HSE06-D3(BJ)//r2SCAN+rVV10 run on Ge(111), with one H on each top Ge atom, etch step (*Ge)SiF3 + HF(g) → *GeH + SiF4(g) (HF breaking the last Si-Ge back bond), 1.25 nm² cell (remark: r2SCAN+rVV10 missed its lab check on barriers) finished: activation energy from the adsorbed state = 1.59 eV, saddle-point energy relative to the separated-reactant asymptote = 1.38 eV, Ea,rev (from adsorbed products) = 2.48 eV
RPBE//r2SCAN+rVV10 run on (110)-oriented silicon in which every top surface atom carries one H atom, etch step (*Si)SiF3 → *SiF + SiF2(g) (SiF2 leaving; once the site has reacted with 2 HF), in-plane cell area of 1.25 nm² (remark: r2SCAN+rVV10 missed its lab check on barriers; a lower path may exist) finished: activation energy = 1.51 eV
r2SCAN+rVV10 run on hydroxylated (101) surface of α-cristobalite SiO₂, 4.9 OH nm⁻², all single silanols, reaction O-VCl3* + H2O → O-VCl2(OH)* + HCl (co-reactant's ligand exchange; following O-H* + VCl4 → O-VCl3* + HCl; the grafted V is bonded to one O and one OH of the surface), surface supercell of 1.63 nm² (remark: this method missed its lab check on barriers) finished: activation energy from the adsorbed state = 0.78 eV, ΔETS with reactants at infinite separation as reference = -0.29 eV, Ea,rev (from adsorbed products) = 0.08 eV, max(Ej − Ei) over all states i and later states j of the reaction path, including the desorbed state = 1.18 eV
r2SCAN+rVV10 run on β-Si₃N₄(101̄0) with a mixed termination of 4.5 NH₂ nm⁻² and 4.5 NH nm⁻², etch step (*N)2SiF2 + H2O(g) → (*N)SiF2(OH) + *NH (H2O breaking the Si-N back bond; once the site has reacted with 1 HF), in-plane cell area of 1.32 nm² (remark: this method missed its lab check on barriers; a lower path may exist) finished: activation energy from the adsorbed state = 1.94 eV, saddle-point energy relative to the separated-reactant asymptote = 1.23 eV, reverse barrier height = 1.70 eV